DFT results

The (010) surface of SnGe in Imm2 (19.7 Å film, hydrogen-capped) was studied in PBEsol (remark: doubtful), where its work function equals 4.20 eV.

Mg$_\text{In}$ in rhombohedral B3 In1 P2 Sb2 in R3m, #160 (1 in 4) was studied in PET-OMat-S+D3(BJ) (machine-learned potential), where its substitution energy equals -0.67 eV.